Simulation summary

According to r²SCAN-D4/SMD//B3LYP-D4, the Si(SiH3)(SnH3)(OH)-SiH3 + H2O2 reaction in water (Si-Si bond oxidation, SiGeSn cluster model) (stepwise oxidation mechanism, 3 additional explicit waters, etchant concentration 1 mol/L) (remark: this method missed its lab check; the change with temperature is unreliable) has a log10 of the Eyring rate per bond in s⁻¹ (80 °C, 1 mol/L of etchant) of 2.5.
At the PBE0-D3(BJ)/SMD//B3LYP-D4 level, the aqueous oxidation of the Si-H bond of Si(SiH3)2(OH)-H (a cluster model of silicon) by ClO⁻ (3 further explicit waters, etchant at 1 mol/L, multistep oxidation) (remark: this method missed its lab check; the change with temperature is unreliable; only the oxidant's O transfer was searched, and its Cl transfer may be much faster) shows a log10 of the Eyring rate per bond in s⁻¹ (80 °C, 1 mol/L of etchant) of 3.1.